Computed values

Q: What does PET-OMat-S (machine-learned potential) give for hafnium tantalum fluoride (HfTaF6) (Fm-3m, No. 225) (remark: without LO-TO splitting)?
A: The top optical phonon is 534 cm-1.

Q: What does PET-OMat-S (machine-learned potential) give for intermetallic Ag7Co3 (C2/m, No. 12) (remark: without LO-TO splitting)?
A: The top optical phonon is 222 cm-1.

Task: estimate the PET-OMat-S (machine-learned potential) result for intermetallic CaAuZn3 (I4mm, No. 107) (remark: without LO-TO splitting).
Answer: top optical phonon 191 cm-1

Q: What does HSE06 give for Ti2Ni4SnGa (P4/mmm) (remark: without LO-TO splitting)?
A: The top optical phonon is 274 cm-1.

Task: estimate the SevenNet-l3i5 (machine-learned potential) result for ordered GeSe0.25S0.25Te0.5 (I-4, No. 82) (remark: without LO-TO splitting).
Answer: top optical phonon 176 cm-1

Task: estimate the PBEsol result for Hf4GaGeSi2 (P-6m2, No. 187) (remark: without LO-TO splitting).
Answer: top optical phonon 385 cm-1

Task: estimate the PBEsol result for CdGeCl6 (R-3, No. 148) (remark: without LO-TO splitting).
Answer: top optical phonon 313 cm-1

Q: What does PET-OMAD-S (machine-learned potential) give for BAl3PSb3 (R3m) (remark: without LO-TO splitting)?
A: The top optical phonon is 565 cm-1.

Task: estimate the HSE06 result for intermetallic TiCoNiCu (Pmmm, No. 47) (remark: without LO-TO splitting).
Answer: top optical phonon 288 cm-1

Q: What does PBEsol give for NbRu2Al (P4/mmm) (remark: without LO-TO splitting)?
A: The top optical phonon is 373 cm-1.

Task: estimate the r²SCAN result for intermetallic MgZrPd (P-62m, No. 189) (remark: without LO-TO splitting).
Answer: top optical phonon 321 cm-1

Q: What does MACE-MPA-0 (machine-learned potential) give for intermetallic Ta4Ru3 (P6/mmm, No. 191) (remark: without LO-TO splitting)?
A: The top optical phonon is 290 cm-1.

Task: estimate the GAM result for Cu3PS4 (P-43m, No. 215) (remark: without LO-TO splitting).
Answer: top optical phonon 482 cm-1
In experiments on Cu3PS4 (Pmn21), the highest zone-centre phonon is 539 cm⁻¹ (298 K, A' mode, IR and Raman).

Task: estimate the rVV10 result for C8H18N2O4 (C2/m, No. 12) (P = 4 GPa) (remark: without LO-TO splitting).
Answer: top optical phonon 3095 cm-1

Task: estimate the MACE-MPA-0 (machine-learned potential) result for CuInSi2O6 (R3, No. 146) (remark: without LO-TO splitting).
Answer: top optical phonon 725 cm-1

Task: estimate the PET-MAD-S 1.6 (machine-learned potential) result for silver copper indium sulfide (AgCuIn2S4) (I-42m, No. 121) (remark: without LO-TO splitting).
Answer: top optical phonon 313 cm-1

Task: estimate the EAM (force field) result for Co3Pt7 (C2/m) (remark: without LO-TO splitting).
Answer: top optical phonon 220 cm-1

Task: estimate the SevenNet-0 (machine-learned potential) result for barium copper silicide (BaCu3Si) (P4/nmm, No. 129) (remark: without LO-TO splitting).
Answer: top optical phonon 297 cm-1

Task: estimate the GFN1-xTB (tight binding) result for Pb5Se5O (C2/m) (remark: without LO-TO splitting).
Answer: top optical phonon 210 cm-1

Q: What does GFN1-xTB (tight binding) give for Pt2MoS4Se2 (P-6m2, No. 187) (remark: doubtful: this method may have relaxed the cell to another structure than the given one; without LO-TO splitting)?
A: The top optical phonon is 570 cm-1.

Q: What does r²SCAN give for tetragonal CaTiO3 (I4/mcm) (-0.75% uniaxial strain along [110]) (remark: without LO-TO splitting)?
A: The top optical phonon is 846 cm-1.

Task: estimate the r²SCAN+D3(BJ) result for CH7F5N6O2S (P-1, No. 2) (P = 1 GPa) (remark: without LO-TO splitting).
Answer: top optical phonon 3687 cm-1

Task: estimate the PBEsol result for Li2HCl (R-3m, No. 166) (remark: without LO-TO splitting).
Answer: top optical phonon 752 cm-1

Q: What does r²SCAN give for Ba2AgNiSb2 (P-6m2) (remark: without LO-TO splitting)?
A: The top optical phonon is 179 cm-1.

Q: What does PBEsol give for ordered CaMg0.25Zn0.75Ge (Imm2, No. 44) (remark: without LO-TO splitting)?
A: The top optical phonon is 342 cm-1.

Q: What does PET-OMAD-S (machine-learned potential) give for intermetallic AlTi4Mo5 (P4/mmm, No. 123) (remark: without LO-TO splitting)?
A: The top optical phonon is 353 cm-1.

Q: What does MACE-MPA-0 (machine-learned potential) give for intermetallic W2Co8NiGa (P3m1, No. 156) (remark: without LO-TO splitting)?
A: The top optical phonon is 345 cm-1.

Q: What does MACE-MPA-0 (machine-learned potential) give for cesium lutetium cadmium sulfide (CsLuCdS3) (Cmcm, No. 63) (remark: without LO-TO splitting)?
A: The top optical phonon is 301 cm-1.

Q: What does MACE-MPA-0 (machine-learned potential) give for barium cadmium oxide (Ba2CdO3) (Pnma, No. 62) (remark: without LO-TO splitting)?
A: The top optical phonon is 407 cm-1.

Q: What does PET-MAD-S 1.6+D3(BJ) (machine-learned potential) give for Sr2SnBr8 (C2/m) (remark: without LO-TO splitting)?
A: The top optical phonon is 251 cm-1.

Q: What does HSE06 give for intermetallic RuCu3Al6 (P3m1, No. 156) (remark: without LO-TO splitting)?
A: The top optical phonon is 393 cm-1.

Task: estimate the SevenNet-l3i5 (machine-learned potential) result for intermetallic V6OsCo (Pm-3, No. 200) (remark: without LO-TO splitting).
Answer: top optical phonon 248 cm-1